First-principles data

MS-PBEl run on In7Zn2 (space group P-31m), on the lattice of In7Pb2 (remark: doubtful) finished: density of states within about 0.2 eV of the Fermi level = 0.548 states/eV per atom
r2SCAN run on SnTe (space group Pnma), -3% biaxial strain in the (100) plane finished: density of states within about 0.2 eV of the Fermi level = 0.058 states/eV per atom
WC run on ScZrTi2Bi2 (space group No. 107) finished: density of states within about 0.2 eV of the Fermi level = 0.872 states/eV per atom
SCAN+rVV10 run on MgAg2Al2 (space group C2/m) finished: density of states within about 0.2 eV of the Fermi level = 0.260 states/eV per atom
LDA run on NbO-type tungsten mononitride, -1% biaxial strain in the (001) plane finished: density of states within about 0.2 eV of the Fermi level = 0.290 states/eV per atom, energy relative to the unstrained cell = 7.654 meV/atom, mean in-plane stress, positive in tension = -10.79 GPa
r2SCAN run on IrPtCu (space group No. 129) finished: density of states within about 0.2 eV of the Fermi level = 0.604 states/eV per atom
r2SCAN run on Mo5Sn (space group No. 65), on the lattice of Ta5Sn finished: density of states within about 0.2 eV of the Fermi level = 1.019 states/eV per atom, Drude plasma energy (mean over directions) = 3.846 eV, resistivity times mean free path, ρλ (mean over directions) = 10.98 10⁻¹⁶ Ω m²
mBEEF run on CaPd3B (space group No. 99), +1.5% shear strain between [001] and [110] finished: density of states within about 0.2 eV of the Fermi level = 0.383 states/eV per atom, energy relative to the unstrained cell = 0.188 meV/atom, shear stress = 0.197 GPa
PBEsol run on InZn (space group I41/amd) finished: density of states within about 0.2 eV of the Fermi level = 0.348 states/eV per atom, mean Fermi velocity = 15.50 10⁵ m/s, Drude plasma energy (mean over directions) = 11.16 eV, Drude plasma energy (in the basal plane) = 10.69 eV, Drude plasma energy (along c) = 12.05 eV, resistivity times mean free path, ρλ (mean over directions) = 6.402 10⁻¹⁶ Ω m²
LDA (VWN) run on ZrS (zirconium monosulfide) (space group No. 129) finished: density of states within about 0.2 eV of the Fermi level = 0.715 states/eV per atom
r2SCAN+SOC run on MoCuAl (space group I4mm) finished: density of states within about 0.2 eV of the Fermi level = 0.457 states/eV per atom, mean Fermi velocity = 4.985 10⁵ m/s
TM run on orthorhombic copper germanium selenide, +0.5% biaxial strain in the (010) plane finished: density of states within about 0.2 eV of the Fermi level = 0.146 states/eV per atom